DFT results

TbAlH6 [R-3m, rhombohedral] by DFT (r2SCAN) => λ (r2SCAN, electron doping of 0.1 e/atom) 1.08, logarithmic average phonon frequency ω_log at a doping of 0.1 electrons per atom in r2SCAN 22.2 meV, anisotropic T_c at a doping of 0.1 electrons per atom (r2SCAN) 24.5 K, r2SCAN-calculated critical temperature for superconductivity at an electron doping level of 0.1 per atom 18.8 K
BeSnAsP [Cc, monoclinic] by DFT (r2SCAN) => λ (r2SCAN, electron doping of 0.1 e/atom) 1.07, logarithmic average phonon frequency ω_log at a doping of 0.1 electrons per atom in r2SCAN 12.1 meV, anisotropic T_c at a doping of 0.1 electrons per atom (r2SCAN) 10.8 K, r2SCAN-calculated critical temperature for superconductivity at an electron doping level of 0.1 per atom 10.6 K
ordered InAs0.25P0.75 [Amm2, orthorhombic] by DFT (r2SCAN) => λ (r2SCAN, electron doping of 0.1 e/atom) 0.64, logarithmic average phonon frequency ω_log at a doping of 0.1 electrons per atom in r2SCAN 8.1 meV, anisotropic T_c at a doping of 0.1 electrons per atom (r2SCAN) 2.3 K, r2SCAN-calculated critical temperature for superconductivity at an electron doping level of 0.1 per atom 2.2 K
Al2Se3 [R-3m, rhombohedral] by DFT (r2SCAN) => λ (r2SCAN, electron doping of 0.1 e/atom) 0.27, logarithmic average phonon frequency ω_log at a doping of 0.1 electrons per atom in r2SCAN 15.3 meV, anisotropic T_c at a doping of 0.1 electrons per atom (r2SCAN) 0.0 K, r2SCAN-calculated critical temperature for superconductivity at an electron doping level of 0.1 per atom 0.0 K